Calculated properties

VO2(B) [C2/m]
functional: r2SCAN+U
remark: has imaginary modes
most negative phonon frequency: -119 cm-1

Tl₂CeSb₂S₆ [C2/m]
functional: r2SCAN+rVV10
mean atomic volume: 27.9 Å^3/atom

BaSi₂O₅ [Pnma]
functional: DFT-r2SCAN
fixed-lattice dE_VBM/dT at 300 K: 0.97 meV/K
ZPR_v at fixed lattice constants: 445 meV
VBM renormalization at 300 K without thermal expansion: 641 meV

PtCr₂O₆ [Pnnm], 600 K
functional: r2SCAN+U
κ_L ∥ a (within one 100 nm grain): 4.6 W m⁻¹ K⁻¹
intragrain lattice thermal conductivity along b for a grain size of 100 nm: 10 W m⁻¹ K⁻¹
lattice thermal conductivity along the c axis within a single 100 nm grain: 7.7 W m⁻¹ K⁻¹